Calculated properties

Within r2SCAN meta-GGA, Hf substituting for Sc in ScMnAsO [P4/nmm] (1 in 8) (remark: doubtful: it includes the strain energy of another functional's geometry) is found to have a substitutional energy of 0.47 eV. Within DFT-LDA, B substituting for N in Zr2InN [P63/mmc] (1 in 8) (remark: doubtful: it includes the strain energy of another functional's geometry) is found to have a substitutional energy of 2.91 eV.